1. TiPdCuAu [I-4m2]: DFT-LDA (remark: doubtful: it includes the strain energy of another functional's geometry) E_form -0.38 eV/atom
2. Zn2Ga3AlO8 [R-3m], +1.5% biaxial strain in the (0001) plane: r²SCAN static dielectric constant κ 10.6
3. LiBSe₂ [I-42d, no. 122]: r2SCAN+D3(BJ)-ATM (remark: without LO-TO splitting) highest Γ-point phonon frequency 613 cm^-1
4. ZrSnSe3Te [P3m1]: AM05+SOC density of states within about 0.2 eV of the Fermi energy 0.214 states/eV per atom